## GaSnSb (space group P-3m1), -1.5% uniaxial strain along [1-100]
OFR2 results
cell volume per atom: 30.4 Å^3/atom